First-principles data

With r2SCAN + Boltzmann transport with a constant relaxation time, we obtain for YOsB4 (space group Pbam) (r2SCAN structure, axes c < a < b) (remark: this method missed its lab check on Hall coefficients for a constant mean free path) an ordinary RH at 295 K (H ∥ a, low-field limit, negative if electron-like) of -5.50 ×10⁻¹⁰ m³/C, an ordinary Hall coefficient R0 at 295 K in a weak field parallel to b (negative for electron-like carriers) of -5.69 ×10⁻¹⁰ m³/C, a low-field ordinary Hall coefficient RH at 295 K for B ∥ c of -13.6 ×10⁻¹⁰ m³/C and a 295 K ordinary Hall coeff. (low field, avg. over directions, − for electrons, + for holes) of -8.27 ×10⁻¹⁰ m³/C.
With HSE06 + Boltzmann transport with a constant mean free path, we obtain for Ba3Hg10In (space group Immm) (crystal structure from r²SCAN, cell edges a, b, c in order of increasing length) (remark: the same calculation in r2SCAN missed its lab check; a component's sign depends on the scattering that is assumed) an ordinary RH at 295 K (H ∥ a, low-field limit, negative if electron-like) of 0.619 ×10⁻¹⁰ m³/C, an ordinary Hall coefficient R0 at 295 K in a weak field parallel to b (negative for electron-like carriers) of 0.740 ×10⁻¹⁰ m³/C, a low-field ordinary Hall coefficient RH at 295 K for B ∥ c of -3.09 ×10⁻¹⁰ m³/C and a 295 K ordinary Hall coeff. (low field, avg. over directions, − for electrons, + for holes) of -0.578 ×10⁻¹⁰ m³/C.
Calculations on La2Pd2Pb (space group P4/mbm) (structure optimized with r2SCAN) with r2SCAN + Boltzmann transport with a constant relaxation time (remark: this method missed its lab check on Hall coefficients for a constant mean free path; the mean Hall coefficient's sign depends on the scattering that is assumed) yield an ordinary RH at 295 K (H ∥ a, low-field limit, negative if electron-like) of 2.49 ×10⁻¹⁰ m³/C, a low-field ordinary Hall coefficient RH at 295 K for B ∥ c of 0.236 ×10⁻¹⁰ m³/C and a 295 K ordinary Hall coeff. (low field, avg. over directions, − for electrons, + for holes) of 1.74 ×10⁻¹⁰ m³/C.
Calculations on Zr6CoAs2 (space group P-62m) (structure optimized with r2SCAN) with r2SCAN + Boltzmann transport with a constant relaxation time (remark: this method missed its lab check on Hall coefficients for a constant mean free path; so anisotropic that a polycrystal's value can lie far from the mean) yield an ordinary RH at 295 K (H ∥ a, low-field limit, negative if electron-like) of -1.56 ×10⁻¹⁰ m³/C, a low-field ordinary Hall coefficient RH at 295 K for B ∥ c of 4.40 ×10⁻¹⁰ m³/C and a 295 K ordinary Hall coeff. (low field, avg. over directions, − for electrons, + for holes) of 0.428 ×10⁻¹⁰ m³/C.
With r2SCAN + Boltzmann transport with a constant mean free path, we obtain for LaPdSb (space group P6_3/mmc) (structure optimized with r2SCAN) (remark: this method missed its lab check; without dispersion, so weakly bound layers or chains may lie too far apart; its Fermi surface is small, so slight doping could change this greatly; the bands' parts of the mean Hall coefficient nearly cancel, so unequal scattering could change even its sign; so anisotropic that a polycrystal's value can lie far from the mean) an ordinary RH at 295 K (H ∥ a, low-field limit, negative if electron-like) of 15.8 ×10⁻¹⁰ m³/C, a low-field ordinary Hall coefficient RH at 295 K for B ∥ c of 6.40 ×10⁻¹⁰ m³/C and a 295 K ordinary Hall coeff. (low field, avg. over directions, − for electrons, + for holes) of 12.7 ×10⁻¹⁰ m³/C.
Calculations on Mo3Re2C (space group P4_132) (structure optimized with r2SCAN) with r2SCAN + Boltzmann transport with a constant relaxation time (remark: this method missed its lab check on Hall coefficients for a constant mean free path) yield a normal Hall coefficient at 295 K (low field, negative for n-type conduction) of -0.168 ×10⁻¹⁰ m³/C.
With r2SCAN + Boltzmann transport with electron-phonon scattering, we obtain for L12 ScPd3 (space group Pm-3m) (remark: this method missed its lab check on Hall coefficients for a constant mean free path) a normal Hall coefficient at 295 K (low field, negative for n-type conduction) of 0.329 ×10⁻¹⁰ m³/C and a phonon-limited Hall mobility μH at 295 K of 3.0 cm²/Vs.
Calculations on CaGe (space group Cmcm) (unit cell chosen so that c < a < b) with PBEsol + Boltzmann transport with electron-phonon scattering (remark: the same calculation in r2SCAN missed its lab check on Hall coefficients for a constant mean free path; so anisotropic that a polycrystal's value can lie far from the mean; the functionals disagree on the Hall coefficient's sign) yield an ordinary RH at 295 K (H ∥ a, low-field limit, negative if electron-like) of -7.92 ×10⁻¹⁰ m³/C, an ordinary Hall coefficient R0 at 295 K in a weak field parallel to b (negative for electron-like carriers) of 6.27 ×10⁻¹⁰ m³/C, a low-field ordinary Hall coefficient RH at 295 K for B ∥ c of 0.325 ×10⁻¹⁰ m³/C and a 295 K ordinary Hall coeff. (low field, avg. over directions, − for electrons, + for holes) of -0.442 ×10⁻¹⁰ m³/C.
Calculations on CsCl-type LaTl (space group Pm-3m) with RPBE + Boltzmann transport with electron-phonon scattering (remark: the same calculation in r2SCAN missed its lab check on Hall coefficients for a constant mean free path) yield a normal Hall coefficient at 295 K (low field, negative for n-type conduction) of -9.66 ×10⁻¹⁰ m³/C and a phonon-limited Hall mobility μH at 295 K of 19 cm²/Vs.
With r2SCAN + Boltzmann transport with a constant relaxation time, we obtain for ZrMoGe (space group Pnma) (r2SCAN structure, axes b < a < c) (remark: this method missed its lab check on Hall coefficients for a constant mean free path; a component's sign depends on the scattering that is assumed) an ordinary RH at 295 K (H ∥ a, low-field limit, negative if electron-like) of -0.378 ×10⁻¹⁰ m³/C, an ordinary Hall coefficient R0 at 295 K in a weak field parallel to b (negative for electron-like carriers) of -5.77 ×10⁻¹⁰ m³/C, a low-field ordinary Hall coefficient RH at 295 K for B ∥ c of 0.251 ×10⁻¹⁰ m³/C and a 295 K ordinary Hall coeff. (low field, avg. over directions, − for electrons, + for holes) of -1.97 ×10⁻¹⁰ m³/C.
With HSE06 + Boltzmann transport with a constant relaxation time, we obtain for HfNiGe (space group Pnma) (r2SCAN structure, axes b < a < c) (remark: the same calculation in r2SCAN missed its lab check on Hall coefficients for a constant mean free path; its Fermi surface is small, so slight doping could change this greatly; so anisotropic that a polycrystal's value can lie far from the mean) an ordinary RH at 295 K (H ∥ a, low-field limit, negative if electron-like) of -258 ×10⁻¹⁰ m³/C, an ordinary Hall coefficient R0 at 295 K in a weak field parallel to b (negative for electron-like carriers) of 61.3 ×10⁻¹⁰ m³/C, a low-field ordinary Hall coefficient RH at 295 K for B ∥ c of 127 ×10⁻¹⁰ m³/C and a 295 K ordinary Hall coeff. (low field, avg. over directions, − for electrons, + for holes) of -23.3 ×10⁻¹⁰ m³/C.
With r2SCAN + Boltzmann transport with a constant relaxation time, we obtain for La4C2Br5 (space group Immm) (crystal structure from r²SCAN, cell edges a, b, c in order of increasing length) (remark: this method missed its lab check on Hall coefficients for a constant mean free path; without dispersion, so weakly bound layers or chains may lie too far apart; a component's sign depends on the scattering that is assumed; may not be converged; so anisotropic that a polycrystal's value can lie far from the mean; numerically unsure, as it hardly conducts in one direction) an ordinary RH at 295 K (H ∥ a, low-field limit, negative if electron-like) of -77.8 ×10⁻¹⁰ m³/C, an ordinary Hall coefficient R0 at 295 K in a weak field parallel to b (negative for electron-like carriers) of -18.0 ×10⁻¹⁰ m³/C, a low-field ordinary Hall coefficient RH at 295 K for B ∥ c of -23.4 ×10⁻¹⁰ m³/C and a 295 K ordinary Hall coeff. (low field, avg. over directions, − for electrons, + for holes) of -39.7 ×10⁻¹⁰ m³/C.
With PBEsol + Boltzmann transport with a constant mean free path, we obtain for KHgAs (space group P6_3/mmc) (structure optimized with r2SCAN) (remark: the same calculation in r2SCAN missed its lab check; without dispersion, so weakly bound layers or chains may lie too far apart; its Fermi surface is small, so slight doping could change this greatly; it has a gap, or nearly one, in some functional, so may be no metal; the mean Hall coefficient's sign depends on the scattering that is assumed; may not be converged; so anisotropic that a polycrystal's value can lie far from the mean) an ordinary RH at 295 K (H ∥ a, low-field limit, negative if electron-like) of 318 ×10⁻¹⁰ m³/C, a low-field ordinary Hall coefficient RH at 295 K for B ∥ c of -333 ×10⁻¹⁰ m³/C and a 295 K ordinary Hall coeff. (low field, avg. over directions, − for electrons, + for holes) of 101 ×10⁻¹⁰ m³/C.
Calculations on Ti2Be17 (space group R-3m) (r2SCAN structure) with HSE06 + Boltzmann transport with a constant relaxation time (remark: the same calculation in r2SCAN missed its lab check on Hall coefficients for a constant mean free path) yield an ordinary RH at 295 K (H ∥ a, low-field limit, negative if electron-like) of 4.27 ×10⁻¹⁰ m³/C, a low-field ordinary Hall coefficient RH at 295 K for B ∥ c of 1.53 ×10⁻¹⁰ m³/C and a 295 K ordinary Hall coeff. (low field, avg. over directions, − for electrons, + for holes) of 3.36 ×10⁻¹⁰ m³/C.
With LAK + Boltzmann transport with a constant relaxation time, we obtain for KGa (space group Pnma) (relaxed using the r2SCAN functional, b the shortest axis and a the longest) (remark: the same calculation in r2SCAN missed its lab check on Hall coefficients for a constant mean free path; the mean Hall coefficient's sign depends on the scattering that is assumed; may not be converged; so anisotropic that a polycrystal's value can lie far from the mean; numerically unsure, as it hardly conducts in one direction) an ordinary RH at 295 K (H ∥ a, low-field limit, negative if electron-like) of 36.7 ×10⁻¹⁰ m³/C, an ordinary Hall coefficient R0 at 295 K in a weak field parallel to b (negative for electron-like carriers) of -33.0 ×10⁻¹⁰ m³/C, a low-field ordinary Hall coefficient RH at 295 K for B ∥ c of 29.6 ×10⁻¹⁰ m³/C and a 295 K ordinary Hall coeff. (low field, avg. over directions, − for electrons, + for holes) of 11.1 ×10⁻¹⁰ m³/C.
With PBEsol + Boltzmann transport with a constant relaxation time, we obtain for WAl4 (space group Cm) (DFT-r2SCAN optimised structure, c0 < a0 < b0) (remark: the same calculation in r2SCAN missed its lab check on Hall coefficients for a constant mean free path; the mean Hall coefficient's sign depends on the scattering that is assumed; so anisotropic that a polycrystal's value can lie far from the mean) a 295 K ordinary Hall coeff. (low field, avg. over directions, − for electrons, + for holes) of -4.79 ×10⁻¹⁰ m³/C.